DFT results

[DFT-r2SCAN] Zr4SeS (C2/m): enthalpy of formation = -1.1 eV atom⁻¹
[DFT (LDA)] Ga2Cd2Sr (I4/mmm, No. 139): enthalpy of formation = -0.4 eV atom⁻¹
[WC] AuRb4I2Cl (P2/m, No. 10) (remark: doubtful: it includes the strain energy of another functional's geometry): enthalpy of formation = -1.3 eV atom⁻¹
[RPA@r²SCAN] HfBaSb2 (R-3m, No. 166): enthalpy of formation = -0.9 eV atom⁻¹
[r²SCAN+SOC] GaAlRbCsS4 (C2, No. 5): enthalpy of formation = -1.4 eV atom⁻¹
[optB88-vdW] SnPb5S4Se2 (P-3m1, No. 164) (remark: doubtful: it includes the strain energy of another functional's geometry): enthalpy of formation = -0.7 eV atom⁻¹
[DFT-PBEsol] Al3GaAs3Sb (Cm, No. 8): enthalpy of formation = -0.3 eV atom⁻¹
[r²SCAN+D3(BJ)-ATM] TiCdK2O4 (I-4, No. 82): enthalpy of formation = -2.3 eV atom⁻¹